| Crystal | Space group | System | Method | V/N [Å³/atom] |
|---|---|---|---|---|
| monoclinic Na₃LuV₂O₈ | No. 14 | - | PBE+U | 14.1 |
| monoclinic Hf₂Ti₃B₂C₃ | No. 8 | (010) in-plane biaxial strain of -0.5% | DFT (PBE) | 11.7 |